Calculated properties

non-crystalline In–Ga–Zn oxide with [In]:[Ga]:[Zn] = 2:1:1, Ga atom (bonded to 4 O; 3.44 Å from the defect) at interstitial H (charge -1; as H on metal; nearest metals In at 1.9 Å, In at 1.9 Å, In at 2.9 Å, Zn at 3.3 Å and Ga at 3.4 Å)
functional: HSE06 on r2SCAN geometries
remark: such values missed their lab check; a learned potential made the glass; usually not the lowest form at this charge
⁷¹Ga C_Q: 16.7 MHz

amorphous In-Ga-Zn oxide (In:Ga:Zn = 5:1:3), O atom (bonded to 1 In and 2 Zn at 2.02 to 2.20 Å), defect-free, quenched sample 3
functional: HSE06 on r2SCAN geometries
remark: such values missed their lab check; a learned potential made the glass
¹⁷O quadrupolar coupling constant C_Q: -2.27 MHz

reaction Cu(dmap)2* → Cu(CH3N(CH3)CH2C(CH3)O)(dmap)* + H* on Al-terminated θ-CuAl2(001) precovered with 21.9 Cu per nm², 1.83 nm² cell, dmap: 1-dimethylamino-2-propoxide
functional: optB88-vdW//rev-vdW-DF2
remark: the same calculation in rev-vdW-DF2 missed its lab check on clean surfaces' barriers; the layer has a lower arrangement that the search missed; the barrier may be far too high, as the path may not begin at the reactant's lowest pose; the surface itself rearranges; the layer rearranges into a lower form than its reference; the layer is metastable
transition-state energy referenced to the vapour-phase reactant: -2.97 eV

gaseous Pd(allyl), name: (allyl)palladium
functional: CCSD(T)//ωB97X-D3(BJ)
remark: not checked against measurements; spin-contaminated; lacks the spin-orbit correction
VEA: 0.41 eV

amorphous ternary In-Ga-O oxide, In:Ga = 2:1 by atom count
functional: r²SCAN
remark: a learned potential made the glass
share of linked metal-oxygen polyhedra that share a corner: 71 %
share of linked metal-oxygen polyhedra that share an edge: 29 %
share of linked metal-oxygen polyhedra that share a face: 0 %

the gas-phase dissociative ionization e⁻ + SiCl2(OEt) → SiCl2 + OEt⁺ (rearranged) + 2 e⁻
functional: PBE0-D3(BJ)//ωB97X-D3(BJ)
remark: not checked against measurements
E_th (thermochemical, 0 K): 9.40 eV

c-In₂O₃, Coᵢ center
functional: DD-RSH-CAM
remark: a lower state may be missing; this method missed its lab check on levels
zero-phonon line for electron capture in charge state +3: 2.61 eV
Franck-Condon shift d_FC for capture of an electron by a center of charge +3: 1.26 eV
average phonon energy for electron capture in charge state +3: 59 meV
lower-bound estimate of the Huang–Rhys parameter S for electron trapping in charge state +3: 21.4
classical barrier for electron capture by multiphonon emission at a center of charge +3: 0.36 eV
luminescence peak if a centre of charge +3 captures an electron radiatively: 1.35 eV

InMe3 adsorbed on Ge(100)-(2×1), with one Cl on each dimer atom, coverage 0.78 per nm², intact
functional: r2SCAN+rVV10
remark: not checked against measurements; at best metastable, as a reacted form is lower in r2SCAN+rVV10
ΔE_ads (negative means binding): -0.43 eV

the aqueous oxidation of the Ge-Ge bond of GeH3-GeH3 (a cluster model of germanium) by H2O2, 3 further explicit waters, etchant at 1 mol/L, one-step oxidation
functional: ωB97M-V/SMD//B3LYP-D4
remark: this method missed its lab check; B3LYP-D4 and ωB97M-V disagree, so the saddle may be misplaced; probably too high, as this functional overestimates saddles with a long O-O bond; ωB97M-V's barriers for Ge and SiGe are far above those from measured etch rates
effective activation Gibbs energy at 25 °C (maximum rise above the lowest preceding minimum, reactants included): 183.1 kJ/mol
lg(k/s⁻¹) per bond from Eyring theory at 25 °C and c(etchant) = 1 mol/L: -19.3
log10 of the bimolecular Eyring rate constant per bond (L mol⁻¹ s⁻¹, 25 °C, dilute limit): -19.3

the gas-phase reaction AsH2(iPr) → AsH3 + propene
functional: r2SCAN-D4//PBE0-D3(BJ)
remark: not checked against measurements
reaction enthalpy ΔH_r at T = 298 K: 89.7 kJ/mol

isolated system of one neutral vanadium atom and one neutral zirconium atom, lowest electronic state found, positive if the Zr end is positive
functional: scalar-relativistic r2SCAN
electric dipole moment at an internuclear distance of 1.2 Å: 0.14 D
electric dipole moment at an internuclear distance of 1.3 Å: 0.02 D
electric dipole moment at an internuclear distance of 1.4 Å: 0.03 D
electric dipole moment at an internuclear distance of 1.5 Å: 0.65 D
electric dipole moment at an internuclear distance of 1.6 Å: 0.58 D
electric dipole moment at an internuclear distance of 1.8 Å: 0.81 D

bare Ru(0001), reaction [S]* + Ru(EtCp)2 → EtCp* + [S]Ru(EtCp) (Ru(EtCp)2 = bis(ethylcyclopentadienyl)ruthenium) at a full inhibitor layer of benzenethiol (bound by PhSH → C6H5* + S* + ½ H2; 1.9 per nm²), 1.57 nm² cell
functional: optB88-vdW//r2SCAN+rVV10
remark: not checked against measurements; the separated products may be too high
ΔE, separated reactants → separated products: 4.13 eV

bare m-HfO₂(1̄11) surface, C atom (in C3H10NSi; bonded to 3 H and Si; one of 3 alike) of reacted SiMe3(NHSiMe3) (split into C3H9Si (on O) and C3H10NSi (on Hf)), coverage 0.76 per nm²
functional: r2SCAN on r2SCAN+rVV10 geometries
remark: other products may be lower
initial-state Bader charge of C (no core hole): -0.71 e
Q_Bader of C (final state, incl. core-hole charge): -1.36 e
core-hole-induced increase in the adsorbate's Bader electron count (overestimates CT): 0.15
initial-state ΔBE(C 1s) range across like atoms (max − min): 0.55 eV

gaseous Hf(OH)3, name: trihydroxohafnium
functional: PBE0-D3(BJ)//ωB97X-D3(BJ)
remark: not checked against measurements
vertical ionization energy: 6.70 eV
IP_ad: 6.42 eV
VEA: 0.23 eV
electron affinity (adiabatic): 0.42 eV
anion vertical detachment energy: 1.05 eV

the reaction SiH2Cl* → SiH2* + Cl* on Mo(110)
functional: rev-vdW-DF2
remark: the saddle is mainly another motion than the bond's breaking
length of the breaking Si-Cl bond in the transition state: 2.12 Å
rigid-slab imaginary frequency at the first-order saddle point, given as a positive number: 85 cm^-1
net charge on the adsorbate at the saddle point (Bader partitioning): -0.48 e
ZPE correction to E_a,fwd: 0.04 eV

amorphous WO₃ with an OH density of 4.1 nm⁻², as a model of native W oxide, reaction BuPO3H2 → PC4H11O3(H)* (in which the surface's O-H bond parts, with what it took from the surface in brackets; BuPO3H2 = butylphosphonic acid), 1.46 nm² cell, gas at 10 Pa
functional: transition-state theory on rev-vdW-DF2//r2SCAN+rVV10
remark: this method missed its lab check on sticking probabilities; no saddle was found; one patch of a glass that a learned potential made
log10 of the one-way (forward) rate per site in s⁻¹ at 250 °C, with no reverse reaction: 4.3